polar orthorhombic (Pca21) Hf0.5Zr0.5O2 with Sn on 6.25% of the cation sites, clamped to the polar phase's (111) plane at +2% biaxial strain, in its own lowest orientation, one quasi-random Hf15Zr15Sn2O64 cell / r²SCAN+rVV10 / average Bader charge of Sn 2.58 e / average Bader charge of Hf 2.73 e / average Bader charge of Zr 2.69 e / average Bader charge of O -1.35 e